DFT results

- orthorhombic CuIrTa (Pnma, no. 62): a learned potential, on a structure that the potential relaxed and DFT didn't MLIP-relaxed volume (no DFT relaxation) 14.70 Å^3/atom, energy of formation ΔE_f from a machine-learned interatomic potential at the geometry optimized with that potential rather than DFT -0.324 eV per atom, MLP-predicted formation energy with respect to competing phases for a structure relaxed by the MLP only, without DFT 88 meV per atom